Cs2Pt (P63/mmc) by DFT-PBE => crystallographic density D_x 6.34 g/cc, cohesive energy E_c 2.31 eV/atom
trigonal K₄Rb₂O₃ (P3̄m1, no. 164) by DFT-r2SCAN => crystallographic density D_x 3.02 g/cc, formation energy with respect to competing phases 3 meV per atom, cohesive energy E_c 2.62 eV/atom
rhombohedral WNa₂Br₆ (R3̄, no. 148) by r²SCAN+rVV10 => crystallographic density D_x 4.59 g/cc, formation energy with respect to competing phases 28 meV per atom, cohesive energy E_c 3.25 eV/atom
hexagonal plumbous fluoride (P6̄2c, no. 190) by r²SCAN+rVV10 => crystallographic density D_x 8.68 g/cc, formation energy with respect to competing phases 5 meV per atom, cohesive energy E_c 4.18 eV/atom [measured: PbF2 (phase not stated): density 8.24 g/cm³ (293 K, one of two values), cohesive energy 3.51 eV per atom (heats of formation)]
monoclinic U₂O₂Cl₅ (C2/m, no. 12) by DFT-r2SCAN => crystallographic density D_x 4.66 g/cc, formation energy with respect to competing phases -21 meV per atom, cohesive energy E_c 5.16 eV/atom
chalcopyrite-type BeSiP₂ by r²SCAN+rVV10 => crystallographic density D_x 2.48 g/cc, formation energy with respect to competing phases -153 meV per atom, cohesive energy E_c 4.40 eV/atom
tetragonal Mn₂LiCsP₂ (P4/nmm, no. 129) by r²SCAN+rVV10 => crystallographic density D_x 4.07 g/cc, formation energy with respect to competing phases 6 meV per atom, cohesive energy E_c 3.45 eV/atom
hexagonal Ba₂PBr (P6₃/mmc, no. 194) by r²SCAN+rVV10 => crystallographic density D_x 4.32 g/cc, formation energy with respect to competing phases 15 meV per atom, cohesive energy E_c 4.21 eV/atom [measured: Ba2PBr (anti-α-NaFeO2 type, R-3m): density 4.33 g/cm³]
rhombohedral ATH (R3c, no. 161) by DFT-r2SCAN => crystallographic density D_x 2.70 g/cc, formation energy with respect to competing phases 25 meV per atom, cohesive energy E_c 4.59 eV/atom [measured: Al(OH)3 (P21/c): cohesive energy 716.42 kcal/mol (enthalpy of atomisation at 298.15 K); Al(OH)3 (gibbsite, P21/c): density 2.4 g/cm³ (average for mineral)]
monoclinic RePbO₄F (P2₁, no. 4) by r²SCAN+rVV10 => crystallographic density D_x 7.78 g/cc, formation energy with respect to competing phases 15 meV per atom, cohesive energy E_c 5.26 eV/atom
monoclinic NbCuO₃ (C2/m, no. 12) by DFT-PBE => crystallographic density D_x 4.68 g/cc, formation energy with respect to competing phases 24 meV per atom, cohesive energy E_c 5.94 eV/atom
monoclinic AlMg₂Si₂N₅ (P2₁, no. 4) by DFT-r2SCAN => crystallographic density D_x 3.17 g/cc, formation energy with respect to competing phases 30 meV per atom, cohesive energy E_c 5.42 eV/atom
LiMg2Mn2CrO8 (Cm) by r²SCAN+U => crystallographic density D_x 4.05 g/cc
tetragonal magnesium metasilicate (I4₁/a, no. 88) by DFT-r2SCAN => crystallographic density D_x 3.52 g/cc, formation energy with respect to competing phases 78 meV per atom, cohesive energy E_c 5.97 eV/atom [measured: density 3.513 g/cm³ (majorite)]
CsRbAl2F8 (P4/mmm) by DFT-r2SCAN => crystallographic density D_x 4.00 g/cc, formation energy with respect to competing phases 44 meV per atom, cohesive energy E_c 4.91 eV/atom
tetragonal FeKBr₄ (I4₁/a, no. 88) by r²SCAN+rVV10 => crystallographic density D_x 3.51 g/cc, formation energy with respect to competing phases 17 meV per atom, cohesive energy E_c 3.11 eV/atom